Computed values

CHCHCHCHCCHCH adsorbed on Rh(100) was studied in RPBE//rev-vdW-DF2 (remark: the same calculation in rev-vdW-DF2 missed its lab check), where its E<sub>f</sub> (vs. CH<sub>4</sub>(g), H<sub>2</sub>(g)) equals 8.11 eV.
Within DFT (PBEsol), interstitial H at the Σ5 (210)[001] symmetric tilt grain boundary in rock-salt TiN (A = 0.80 nm² per solute) (remark: not checked against measurements) is found to have a Rice-Wang strengthening energy per solute atom (positive = strengthening, negative = embrittling), solute in its most stable site on either fracture surface of -0.37 eV.
Within r2SCAN with semicore states, the 84 O atoms in amorphous Ga-Zn oxide (Ga:Zn = 1:2) (defect-free, quenched sample 5) (remark: such values missed their lab check; a learned potential made the glass) is found to have an overall mean magnitude of the ¹⁷O NMR quadrupolar coupling C_Q of 3.63 MHz, a mean absolute ¹⁷O C_Q of the 43 OM3 sites (M = metal) of 4.71 MHz and a mean absolute ¹⁷O C_Q of the 40 OM4 sites (M = metal) of 2.52 MHz.
Within HISS, H interstitial in the interfacial region of Al<sub>2</sub>O<sub>3</sub> on In-terminated (001) InAs (0.1 Å into the amorphous Al2O3 from interface 2, the lower cation-terminated (001) face of InAs against Al2O3, bonded to 1 O at charge +1, bonded to 1 O at charge -1, Fermi level at the VBM of InAs, against H2 molecules) (remark: one site in one model; includes a wider rearrangement of the stack; an unsure charge correction; not checked against measurements) is found to have a ΔH<sub>f</sub> (q = +1) of -1.37 eV.